Cd₃TeS₂ (Fdd2, No. 43) | r2SCAN+rVV10 | tellurium electric field gradient (V_zz) -3.74 ×10²¹ V/m² | EFG asymmetry (Te) 0.29